We ran HSE06 on MgLa3Al (001) (Cmcm, no. 63) (5.4 Å thick layer) and found that its theoretical energy gap is 0.00 eV. As measured, bulk Au0.5Pt0.5 (alloy) has a band gap of 0 eV (metallic, no gap). When the (100) surface of PtAu (Cmmm) (5.6 Å film) is calculated with HSEsol, the theoretical energy gap is 0.00 eV. When Cu3AgZn2Ge2Se8 (C2) is calculated with PBE0, the theoretical energy gap is 1.44 eV. Experiment gives C (Fd-3m) a band gap of 5.45 eV (diamond, undoped). We ran HSE06@PBE on carbon (C) (Fd-3m, no. 227) and found that its theoretical energy gap is 5.26 eV. We ran HISS on MgCdZnSe3 (10-10) (P63mc, no. 186) (3.6 Å thick layer) and found that its theoretical energy gap is 3.44 eV. When ordered KIn0.25Ga0.75S2 (P1, no. 1) is calculated with HSE06, the theoretical energy gap is 3.62 eV. We ran HSE06 on Ta4Rh (110) (I4/m, no. 87) (15.1 Å thick layer) and found that its theoretical energy gap is 0.00 eV. We ran rev-vdW-DF2 on Mg3AgCu2 (110) (P4/mmm, no. 123) (8.8 Å thick layer) and found that its theoretical energy gap is 0.00 eV.